First-principles data

Formula & Symmetry & Functional & E_f [eV atom⁻¹] \\
\hline
CoSc2O4 & Fd-3m & r²SCAN+U & -3.14 \\
Ta2Mn5AlB2 & P4/mbm & r2SCAN & -0.34 \\
Rb3KMg2H8 & No. 164 & r2SCAN & -0.29 \\
Y3Pt2Ga9 & No. 71 & r2SCAN & -0.76 \\
Rb3Sc2CrS6 & No. 12 & r2SCAN & -1.72 \\
MoPt4Cu & No. 12 & r2SCAN & -0.22 \\
Rb2CaEuBi2 & No. 115 & r²SCAN+rVV10 & -0.85 \\
CsKMn2Cl6 & No. 15 & r²SCAN+U+rVV10 & -1.85 \\
La2Ir3CuSi4 & No. 115 & r2SCAN & -0.93 \\
SrCoSi2 & No. 166 & r2SCAN & -0.46 \\
TlAgCeBr6 & No. 163 & r²SCAN+rVV10 & -1.27 \\
Li2GeS3 & No. 36 & r2SCAN & -1.03 \\
vacancy-ordered double perovskite Cs2ZrI6 & - & r²SCAN+rVV10 & -1.47 \\
inverse spinel NiCo2O4 & No. 91 & r²SCAN+U & -1.19 \\
Mg8Ga2Si & No. 12 & r2SCAN & -0.07 \\
ZnScInTe3 & No. 11 & r²SCAN+rVV10 & -0.79 \\